compound  case  functional  remark  result
hydrogenated amorphous silicon carbide (a-SiC:H, 42 at.% H, Si40C44H60 cell)  reaction Si-C + HCl → Si-Cl + H-C of one molecule with one Si-C bond, at one 1.88 Å bond picked as typical, with the attacked Si bonded to 4 C, and the leaving C to 2 H and 2 Si at angles of 107°, 108° and 111° to the bond, at the transition state  r2SCAN+rVV10  the glass is a bond-switching model  partial-Hessian imaginary frequency (remaining host atoms fixed) 117 cm-1; Si–C distance for the scissile bond (attacked to departing atom) 2.99 Å; separation between the Si under attack and the incoming molecule's Cl 2.99 Å; distance d(Cl–H) between the molecule's Cl and the H being transferred 2.46 Å; internuclear distance r from the migrating H to the leaving-group C 1.09 Å
amorphous SiOCN network in which 11% of the atoms are hydrogen (simulation cell Si40O40N18C10H14)  reaction Si-N + HBr → Si-Br + H-N of one molecule with one Si-N bond, at one 1.78 Å bond picked as typical, with the attacked Si bonded to 1 O, 2 N and 1 C, and the leaving N to 3 Si at angles of 109° and 126° to the bond, at the transition state  r2SCAN+rVV10  the glass is a bond-switching model; the attacked bond doesn't fully break  partial-Hessian imaginary frequency (remaining host atoms fixed) 1156 cm-1; Si–N distance for the scissile bond (attacked to departing atom) 1.87 Å; separation between the Si under attack and the incoming molecule's Br 2.95 Å; distance d(Br–H) between the molecule's Br and the H being transferred 1.84 Å; internuclear distance r from the migrating H to the leaving-group N 1.33 Å
Si-rich a-SiN:H with 13 at.% H (Si52N56H16 model)  reaction Si-H + H2 → Si-H + H2 of one molecule with one Si-H bond, at one 1.46 Å bond picked as typical, with the attacked Si bonded to 1 H, 2 N and 1 Si, and the leaving H to 1 Si, at the transition state  r2SCAN+rVV10  the glass is a bond-switching model; other bonds change too  partial-Hessian imaginary frequency (remaining host atoms fixed) 790 cm-1; Si–H distance for the scissile bond (attacked to departing atom) 1.68 Å; distance between the attacked Si and the attacking H of the molecule 1.70 Å; r(attacking H···transferred H) 1.32 Å; separation between the leaving and transferred hydrogen atoms 0.90 Å
borosilicate glass with four B to 15 Si (modelled as Si30B8O72)  reaction Si-O + NH3 → Si-NH2 + H-O of one molecule with one Si-O bond, at one 1.61 Å bond picked as typical, with the attacked Si bonded to 4 O, and the leaving O to 2 Si at an angle of 148° to the bond, at the transition state  r2SCAN+rVV10  the glass is a bond-switching model  partial-Hessian imaginary frequency (remaining host atoms fixed) 180 cm-1; Si–O distance for the scissile bond (attacked to departing atom) 2.56 Å; separation between the Si under attack and the incoming molecule's N 1.82 Å; distance d(N–H) between the molecule's N and the H being transferred 1.12 Å; internuclear distance r from the migrating H to the leaving-group O 1.42 Å